| formula | theory | remark | result |
|---|---|---|---|
| amorphous Ti0.9Bi0.1O1.95 | r2SCAN+rVV10 | a learned potential made the glass | density ρ 4.56 g cm⁻³ |
| amorphous Al0.86Hf0.14O1.57 | r2SCAN+rVV10 | a learned potential made the glass | density ρ 4.347 g cm⁻³; elastic modulus (E) 164.464 GPa; mean number of nearest neighbours around a cation 4.895; average bond length 1.866 Å; E_form -3.301 eV atom⁻¹ |
| amorphous Si56Y36Al8 oxide | r2SCAN+rVV10 | a learned potential made the glass | density ρ 3.511 g cm⁻³; elastic modulus (E) 87.037 GPa; mean number of nearest neighbours around a cation 4.917; average bond length 1.969 Å; E_form -3.309 eV atom⁻¹ |
| amorphous In0.5Sn0.29Al0.21O1.645 | r2SCAN+rVV10 | a learned potential made the glass | density ρ 6.23 g cm⁻³ |